## BaCo2O4 (Ama2)
r²SCAN results
net spin moment: 0.00 μB/atom

## CaAc2Te2F4 (P-3m1)
HSE results
theoretical E_g^dir: 3.70 eV
ρ_calc: 6.78 g/cm3
energy above the lowest-energy combination of other phases: 3 meV/atom